SevenNet-0 (machine-learned potential) gives Pd6FeAl2 [Fmmm] (remark: doubtful: it relaxed to a cell whose proportions differ from the given one's by over 8%) a bulk modulus of 145 GPa.

hybrid DFT (HSE06) gives Ti4Si2CN [P-3m1] a bulk modulus of 194 GPa.